First-principles data

Within PET-MAD-S 1.6 (machine-learned potential), NaLiAl2O4 (R-3m, No. 166) (m/n superlattice, m = 1, n = 1) is found to have a bulk modulus B0 of 145 GPa.

Within r²SCAN+D3(BJ), 4H-gallium selenide (+1% strain applied along the [11-20] axis) is found to have an average Poisson strain of -0.238 %.